DFT results

Within MACE-MPA-0 (machine-learned potential), Br1 Cl2 I3 In2 Mg2 (Fmmm) is found to have an atomic volume of 32.2 Å3/atom.
Within DFT-r2SCAN, CoRh7 (Fm-3m) (remark: not the ground state) is found to have an atomic volume of 13.5 Å3/atom.
Within DFT-r2SCAN, Al2 Cu3 Mo1 (P4/mmm) is found to have an atomic volume of 13.0 Å3/atom.
Within DFT-PBEsol, SrZn2O3 (Immm) (-4.5% biaxial strain in the (001) plane) is found to have an atomic volume of 11.6 Å3/atom.